PBEsol on rescaled r²SCAN geometries gives the In-Pd pair (In on Ag's site and Pd on Ag's site) in Ag (Fm-3m) (108-site supercell) (remark: not checked against measurements; only an order of magnitude, with no vibrational entropy) a base-10 logarithm of the mass-action constant for pair formation at 100 °C (dilute solution, concentrations per host atom) of 2.6 and a base-10 logarithm of the mass-action constant for pair formation at 400 °C (dilute solution, concentrations per host atom) of 1.9.
HSE06 on r²SCAN geometries gives an O atom (bonded to 3 In and 1 Zn; 3.63 Å from the defect) at an O vacancy (charge 0; the missing O was bonded to 4 In; nearest metals In at 1.7 Å, In at 2.2 Å, In at 2.3 Å, In at 2.6 Å and Zn at 3.1 Å) in a-InZnO (In:Zn = 1:1) (remark: such values missed their lab check; a learned potential made the glass; includes a lasting rearrangement of the glass) a nuclear quadrupole coupling constant C_Q of ¹⁷O of 2.49 MHz.
r²SCAN with HSE06 band edges gives substitutional antimony on the strontium site (Sb(Sr)) in tausonite (STO) (remark: the host's gap is unsure) a (3+/+) transition level above the valence band of 1.46 eV and a (3+/+) transition level below the conduction band of 1.87 eV.
r²SCAN-D4//ωB97X-D3(BJ) predicts that the gas-phase oxidative addition of HCl to IrCl(CO)2 to form IrHCl2(CO)2 (remark: the same calculation in ωB97M-V missed its lab check on activation energies) has an enthalpic barrier at 298 K from infinitely separated reactants along the singlet reaction path of -39.1 kJ mol⁻¹.
harmonic transition-state theory on optB88-vdW//rev-vdW-DF2 gives the step in which adsorbed IrCl(CO)3 and adsorbed H react to give adsorbed Ir(CO)3 and adsorbed HCl on Al/Ir-terminated IrAl(110) (remark: the same calculation in rev-vdW-DF2 missed its lab check on barriers; an earlier saddle may be higher) a log10 of the forward rate constant in s⁻¹ at 200 °C, per site at unit coverages of 4.2, a log10 of the forward rate constant in s⁻¹ at 300 °C, per site at unit coverages of 5.9, a log10 of the forward rate constant in s⁻¹ at 400 °C, per site at unit coverages of 7.1 and a log10 of the backward rate constant in site⁻¹ s⁻¹ at 300 °C and unit coverages of 10.5.
optB88-vdW on rev-vdW-DF2 geometries predicts that an ordered monolayer of the thiol C2H6S (R-SH → RS* + H*, R = ethyl, H* on a surface anion) on clean (111) facet of Cu2O (remark: this kind of calculation missed its lab check; a non-stoichiometric surface may be more stable; at one density or more, the molecules pull a cation off the surface, and may etch it; at one density or more, includes a rearrangement of the surface) has an optimal packing density in terms of energy per molecule, comparing 3.23 and 4.84 of 3.23 molecules/nm².
HSE06 (partly with r²SCAN force constants) + T-matrix and Boltzmann transport predicts that Sb on Ga's site in ZnInGaO4 (R3m) (ordered model, neutral, averaged over directions) (remark: the same calculation in r2SCAN missed its lab check; the real, disordered material conducts heat much less well) has a concentration of defects at which the phonon thermal conductivity at 300 K falls by 10% of 1.2e+19 cm⁻³ and a concentration of defects at which the phonon thermal conductivity at 300 K falls by 50% of 2.6e+20 cm⁻³.
B3LYP-D4/C-PCM gives the first intermediate in the aqueous cleavage of the Si-O bond of Si(OSiH3)3-OH (a cluster model of SiO2) by HF with HCl (3 further explicit waters, etchant at 1 mol/L, its parts already together, associative path; at this point: adduct) a distance between the central Si and the leaving O of 1.706 Å, a Si-F bond length (entering group) of 1.737 Å and an angle between the newly formed bond and the leaving-group bond of 88 degrees.
B3LYP-D4/C-PCM with no outer waters gives the water-solvated [Ti(C2H4NO2)(OH)3(H2O)] complex (distorted octahedral, singlet, ligand bound by 1 O on N and 1 carbonyl O, protonated at amide N; ligand, in any protonation state: acetohydroxamate) a highest vibrational wavenumber in the harmonic approximation of 3830 1/cm.
GGA-PBEsol gives wurtzite GaN with Yb on 16.7% of the cation sites (stress-free, one quasi-random Ga40Yb8N48 cell, uniform polarization reversal through the layered hexagonal structure) (remark: the same calculation in r2SCAN+rVV10 missed its lab check; real films switch at far lower fields) an ideal coercive field from the steepest point of the switching energy profile, forward of 29.1 MV/cm and a backward-switching intrinsic Ec, from the steepest gradient of the energy–polarization path of 29.1 MV/cm.
r²SCAN on r²SCAN+rVV10 geometries gives an I atom (in ISi; bonded to Si) of reacted SiI4 (split into ISi (on Ru) and 3 × I (on Ru)) on bare (110) face of RuAl (coverage 1.00 per nm²) (remark: other products may be lower; a charge-transfer final state, so the main line may lie higher) a Q_Bader of I (final state, incl. core-hole charge) of 0.00 e and a core-hole-induced increase in the adsorbate's Bader electron count (overestimates CT) of 0.96.
PBEsol on r²SCAN+rVV10 geometries predicts that the perovskite compound BaTiO3 ((111) film at +2% biaxial strain, space group Cm, pseudocubic axes a ≤ b ≤ c) (remark: this method missed its lab check) has an ε∞ along a of 5.64, a high-frequency relative permittivity ε∞ in the b direction of 5.60 and an ε∞ (E ∥ c) of 5.60.
RPBE//rev-vdW-DF2 predicts that the reaction C2H5* + O* → C2H4* + OH* on Ni(111) has an activation barrier with respect to the separately adsorbed reactants of 1.12 eV.
LAK on r²SCAN geometries predicts that an O atom (bonded to 3 Ga; 2.94 Å from the defect) at an O vacancy (charge 0; the missing O was bonded to 3 Ga; nearest metals Ga at 1.5 Å, Ga at 1.6 Å, Ga at 2.5 Å, Ga at 3.3 Å and Ga at 3.3 Å) in amorphous-phase Ga2O3 (remark: such values missed their lab check; a learned potential made the glass) has a nuclear quadrupole coupling constant C_Q of ¹⁷O of 6.00 MHz.
r²SCAN predicts that an O atom (bonded to 2 In and 1 Ga; to 3 In and 1 Ga without the defect; 2.66 Å from the defect) at an O vacancy holding one H (charge -1; as H on metal; the missing O was bonded to 2 In, 1 Ga and 1 Zn; nearest metals Zn at 1.8 Å, In at 1.8 Å, Zn at 2.5 Å, In at 2.7 Å and In at 3.5 Å) in amorphous In-Ga-Zn oxide (In:Ga:Zn = 4:1:1) (remark: such values missed their lab check; a learned potential made the glass; it may ionize in a larger cell; metals trap two of the electrons, and in HSE06 such forms are almost never as stable as charge +1) has a nuclear quadrupole coupling constant C_Q of ¹⁷O of 3.66 MHz and a ηQ of 0.29.
r²SCAN-D4//rev-vdW-DF2 predicts that the sublimation 1/2 Ga2(C6H9F3NO)2(Me)4(s) → GaC8F3H15NO(g) (C6H9F3NO has SMILES CC(C)(C)N=C([O-])C(F)(F)F) (molecular crystal, space group P21/c, 2 formula units per primitive cell, hypothetical packing copied from the Al analogue, an ordered model of a disordered crystal) (remark: the same calculation in rev-vdW-DF2 missed its lab check on differences between like compounds) has a static sublimation energy without vibrational contributions of 82.1 kJ mol⁻¹ and a latent heat of sublimation at 298 K, estimated by subtracting 2RT from the static energy of 77.2 kJ mol⁻¹.